Calculated properties

| Crystal | Space group | System | Functional | Remark | Result |
|---|---|---|---|---|---|
| gold indium antimonide (Au3InSb2) | No. 139 | (100) surface, 7.9 Å slab | r2SCAN | doubtful | density of states within about 0.2 eV of the Fermi level 0.562 states/eV per atom |
| palladium arsenide (Pd3As) | No. 1 | P at the As position (PAs), 1 out of 8 | r2SCAN-L | doubtful: it includes the strain energy of another functional's geometry | substitution energy -0.31 eV |
| barium zirconium oxide (Ba6ZrO8) | No. 225 | - | SevenNet-l3i5 (machine-learned potential) | - | formation energy -2.70 eV/atom |
| calcium palladium antimonide (CaPd2Sb) | No. 62 | - | r2SCAN | - | density of states within about 0.4 eV of the Fermi level 0.303 states/eV per atom |
| Y4SiPTeSe | No. 10 | - | PET-OMat-S (machine-learned potential) | - | formation energy -1.47 eV/atom |
| LaCoZn intermetallic | No. 189 | (10-10) surface, 18.2 Å slab | r2SCAN+rVV10 | - | surface energy 1.34 J/m2 |
| BeTlCl3 | C2/m | (110) surface, 13.5 Å film | LDA | doubtful: it includes the strain energy of another functional's geometry | surface energy 0.20 J/m2 |
| zirconium vanadium nitride (Zr2VN2) | No. 12 | (110) surface, 8.2 Å slab | r2SCAN | - | work function 2.89 eV |
| B4PAs2Sb | No. 25 | S at the P position (SP), 1 out of 8 | r2SCAN+D3(BJ) | - | substitution energy 1.99 eV |
| vanadium rhodium silicide (V5RhSi2) | No. 115 | - | AM05 | - | density of states within about 0.4 eV of the Fermi level 0.689 states/eV per atom |
| Pb3Ga3Ge2SbO14 | P321 | Cu substituting for Pb, 1 in 6 | DD-r2SCANH | - | calculated gap between filled and empty levels 4.029 eV; net spin moment of the cell 1 μB; largest spin moment on one atom 0.783 μB |
| In6AlGa3P4As6 | Pm | - | r2SCAN | - | formation energy -0.40 eV/atom |